Computed values

Y3CuAl3Sn2 (P-62m)
functional: DFT-PBEsol
heat of formation: -0.62 eV atom⁻¹